Calculated properties

[GGA-PBEsol] tetragonal Y2BiO2 (I4/mmm, #139), Zr replacing Y, 1 in 10: lattice constant a = 3.829 Å, lattice constant c = 13.05 Å, mean distance from the doped site to its 4 nearest neighbours = 2.073 Å, change in volume per atom = -2.624 %